1. ordered Sn1.5Si2.5Pb3 (R3m, #160): DFT-PBEsol formation energy 0.36 eV/atom
2. Ruddlesden-Popper Sr2TiO4, shear strain of +1.5% between the [110] and [001] directions: DFT-PBEsol (remark: doubtful) hole effective mass (harmonic mean over directions) 1.458 m_e